First-principles data

With DFT-r2SCAN, we obtain for monoclinic CoPtP<sub>4</sub> (P2<sub>1</sub>/c) an E<sub>f</sub> of -0.54 eV atom⁻¹.
With r²SCAN+U, we obtain for CsCuO2 (R-3) an E<sub>f</sub> of -0.93 eV atom⁻¹.
Calculations on GGG (gadolinium gallium garnet) with DFT-r2SCAN yield an E<sub>f</sub> of -2.77 eV atom⁻¹.
With r²SCAN+rVV10, we obtain for K2NaCoF6 (Fm-3m) an E<sub>f</sub> of -2.85 eV atom⁻¹.
With DFT-r2SCAN, we obtain for rhombohedral Hg<sub>3</sub>IrO<sub>6</sub> (R-3) an E<sub>f</sub> of -0.47 eV atom⁻¹.
Calculations on tetragonal SrCeV<sub>2</sub>O<sub>8</sub> (I-4) (spin-paired calculation) with r²SCAN+U yield an E<sub>f</sub> of -2.98 eV atom⁻¹.
Calculations on Pd2AgHg (P4/mmm) with DFT-r2SCAN yield an E<sub>f</sub> of -0.18 eV atom⁻¹.
Calculations on hexagonal InGaS<sub>2</sub> (P6<sub>3</sub>mc) with r²SCAN+rVV10 yield an E<sub>f</sub> of -0.70 eV atom⁻¹.